Simulation summary

GGA-PBEsol run on tetragonal SnAu2Mg in P4/mmm, no. 123 finished: computed band gap = 0.0 eV
r²SCAN run on cubic RbPN2 in Fd-3m, no. 227 (remark: without LO-TO splitting) finished: highest zone-center phonon = 1284 cm⁻¹
GGA-PBEsol run on hexagonal CdLaSi in P63/mmc, no. 194 finished: density of states within about 0.2 eV of the Fermi level = 0.834 states/eV per atom, shear modulus (Hill average) = 46.43 GPa, Young's modulus (Hill average) = 115.2 GPa, elastic constant C11 = 160.2 GPa, elastic constant C12 = 50.86 GPa, elastic constant C13 = 49.87 GPa
WC run on trigonal SnInNaF6 in P312, no. 149, +1% biaxial strain in the (0001) plane finished: computed band gap = 2.4 eV
GGA-PBEsol run on orthorhombic SnHfSe4 in Cmmm, no. 65 (remark: without LO-TO splitting) finished: highest zone-center phonon = 224 cm⁻¹
r²SCAN-L run on hexagonal Ti7Sc in P-6m2, no. 187 finished: density of states within about 0.4 eV of the Fermi level = 1.147 states/eV per atom
GGA-PBEsol run on CaAlGeH in P3m1 finished: formation energy = -0.5 eV per atom
LDA run on rhombohedral In4PSb3 in R3m, no. 160, -1.5% biaxial strain in the (0001) plane finished: volume = 31 Å³ per atom